When the (110) surface of ThSi2-type yttrium disilicide (13.8 Å film) is calculated with rev-vdW-DF2 (remark: doubtful: it includes the strain energy of another functional's geometry), the surface energy is 0.95 J/m2. We ran hybrid DFT (HSE06) on the (100) surface of VPd7 (I4/mmm) (3.9 Å film) (remark: doubtful: it includes the strain energy of another functional's geometry) and found that its surface energy is 1.48 J/m2. We ran PET-OMat-S+D3(BJ) (machine-learned potential) on the (010) surface of InGaAlP3 (Cc) (17.8 Å film) and found that its surface energy is 1.02 J/m2. We ran MACE-MPA-0 (machine-learned potential) on the (311) surface of lithium oxide (Fm-3m) (9.7 Å film) and found that its surface energy is 1.37 J/m2. We ran DFT (PBEsol) on the (001) surface of BaSnF6 (Fm-3m) (13.6 Å film) and found that its surface energy is 0.24 J/m2. We ran HISS on the (110) surface of LaZn4 (Cmcm) (5.3 Å film) (remark: doubtful: it includes the strain energy of another functional's geometry) and found that its surface energy is 1.04 J/m2. We ran MACE-MPA-0 (machine-learned potential) on the (001) surface of MgEr2 (I4/mmm) (13.2 Å film) and found that its surface energy is 1.25 J/m2. When the (010) surface of Mg2GeO4 (Pbam) (9.0 Å film) is calculated with HISS (remark: doubtful: it includes the strain energy of another functional's geometry), the surface energy is 1.41 J/m2. We ran r2SCAN+SOC on the (100) surface of WTi3C4 (I4/mmm) (8.6 Å film) (remark: doubtful: it includes the strain energy of another functional's geometry) and found that its surface energy is 1.57 J/m2. We ran SCAN+rVV10 on the (11-20) surface of Al2PAs (R-3m) (3.6 Å film) (remark: doubtful: it includes the strain energy of another functional's geometry) and found that its surface energy is 0.63 J/m2. We ran PET-OMat-S (machine-learned potential) on the (010) surface of GaAl2AsSb2 (Cm) (6.4 Å film) and found that its surface energy is 0.56 J/m2. When the (100) surface of VPd2NiGe2 (P2_1/m) (6.2 Å film) is calculated with DFT (r2SCAN), the surface energy is 0.99 J/m2. We ran DFT (r2SCAN) on the (100) surface of Sn4PSe3 (I4/mmm) (5.8 Å film) and found that its surface energy is 0.17 J/m2. When the (100) surface of U2Rh2In (P4/mbm) (11.3 Å film) is calculated with DFT (r2SCAN) (remark: doubtful: it includes the strain energy of another functional's geometry), the surface energy is 1.55 J/m2. When the (110) surface of LiNbFeSn (F-43m) (4.3 Å film) is calculated with r2SCAN+rVV10 (remark: doubtful: it includes the strain energy of another functional's geometry), the surface energy is 1.56 J/m2. When the (11-20) surface of ruthenium (R-3m) (5.4 Å film) is calculated with DFT (r2SCAN), the surface energy is 3.37 J/m2. When the (110) surface of TaPd (P4/mmm) (3.9 Å film) is calculated with DFT (PBEsol), the surface energy is 2.54 J/m2. When the (10-10) surface of Sc4IrCu2Zn (R-3m) (4.0 Å film) is calculated with DFT (PBEsol), the surface energy is 1.62 J/m2. We ran PET-MAD-S 1.6 (machine-learned potential) on the (11-20) surface of ordered CdS0.5Te0.5 (R3m) (6.5 Å film) and found that its surface energy is 0.33 J/m2. When the (110) surface of NbPt4Pd2 (C2/m) (10.7 Å film) is calculated with optPBE-vdW (remark: doubtful: it includes the strain energy of another functional's geometry), the surface energy is 1.93 J/m2. When the (001) surface of Ba5Bi2O2 (C2/m) (15.5 Å film) is calculated with DFT (LDA), the surface energy is 0.64 J/m2. When the (100) surface of HfTiTa2Ge2 (I4mm) (7.6 Å film) is calculated with mBEEF (remark: doubtful: it includes the strain energy of another functional's geometry), the surface energy is 2.38 J/m2. When the (101) surface of Y2Pd2Al (P4/mbm) (11.7 Å film) is calculated with r2SCAN+SOC (remark: doubtful: it includes the strain energy of another functional's geometry), the surface energy is 1.30 J/m2. We ran HSEsol on the (11-20) surface of GaB2P2Sb (P3m1) (5.4 Å film) (remark: doubtful: it includes the strain energy of another functional's geometry) and found that its surface energy is 1.11 J/m2. When the (110) surface of MgYPt2 (Fm-3m) (9.4 Å film) is calculated with DFT (r2SCAN), the surface energy is 1.08 J/m2. When the (10-11) surface of hexagonal yttrium oxide (P-3m1) (11.1 Å film) is calculated with DFT (r2SCAN), the surface energy is 2.06 J/m2. In the lab, Y2O3 (cubic, Ia-3) shows a mean surface energy of 1.66 J/m² (surface enthalpy). We ran r2SCAN+rVV10 on the (010) surface of Ga2V2O7 (C2/m) (8.5 Å film) and found that its surface energy is 1.17 J/m2. We ran r2SCAN-L on the (0001) surface of ScPt2Zn2Ga2 (R-3m) (20.7 Å film) (remark: doubtful: it includes the strain energy of another functional's geometry) and found that its surface energy is 1.14 J/m2. We ran MACE-MPA-0 (machine-learned potential) on the (10-10) surface of Ti3Ni3GeSi2 (P-62m) (21.0 Å film) and found that its surface energy is 2.60 J/m2. When the (010) surface of YBiO4 (C2/c) (5.5 Å film) is calculated with vdW-DF3-opt2 (remark: doubtful: it includes the strain energy of another functional's geometry), the surface energy is 1.42 J/m2. When the (111) surface of L12 titanium trialuminide (Pm-3m) (9.1 Å film) is calculated with EAM (force field), the surface energy is 0.92 J/m2. We ran MS-PBEl on the (001) surface of YPt2Ge (Pnma) (8.3 Å film) (remark: doubtful: it includes the strain energy of another functional's geometry) and found that its surface energy is 1.37 J/m2.